Computed values

rev-vdW-DF2 gives the reaction Ru(dmbd)(CO)3* → Ru(CH3C(CH)C(CH2)CH3)(CO)3* + H* on Ru(0001) precovered with 3.8 NH per nm² (1.59 nm² cell, dmbd: 2,3-dimethylbutadiene) (remark: DFT didn't follow the whole path) a TS C···H distance (bond cleavage) of 1.61 Å, a TS imaginary mode frequency with a frozen slab (absolute value) of 863 cm^-1, a Bader charge on the adsorbate in the transition state (net) of -1.43 e and a ΔZPE‡ (forward) of -0.25 eV.
rev-vdW-DF2 predicts that the reaction Rh(CH2CHCHCH2)(Cp)* → Rh(CH2CHCHCH)(Cp)* + H* on Rh(111) (remark: DFT didn't follow the whole path) has a TS C···H distance (bond cleavage) of 1.59 Å, a TS imaginary mode frequency with a frozen slab (absolute value) of 795 cm^-1, a Bader charge on the adsorbate in the transition state (net) of -0.15 e and a ΔZPE‡ (forward) of -0.21 eV.
rev-vdW-DF2 predicts that the bond scission of adsorbed CH3C(O)2CHC(CH2)O that gives CH3C(O)2CHC(CH)O* and H* on molybdenum (110) has a TS C···H distance (bond cleavage) of 1.62 Å, a TS imaginary mode frequency with a frozen slab (absolute value) of 1077 cm^-1, a Bader charge on the adsorbate in the transition state (net) of -2.59 e and a ΔZPE‡ (forward) of -0.16 eV.